Calculated properties

Calculations on hydrogen in an interstitial position (H_i) in 4H-SiC (4H polytype, charge 0, spin 1/2, about C3v symmetry, nucleus: C with 4 Si at 1.88 to 1.89 Å, 2.31 Å from the atom with the most spin, mean of 3 alike) with HSE06 (remark: this charge is never the stable one) yield a smallest-magnitude principal value of the ¹³C hyperfine tensor of 13.2 MHz, an intermediate-magnitude principal value of the ¹³C hyperfine tensor of 13.5 MHz, a largest-magnitude principal value of the ¹³C hyperfine tensor of 25.9 MHz and a core-polarization contribution to the ¹³C isotropic hyperfine coupling constant of -3.54 MHz.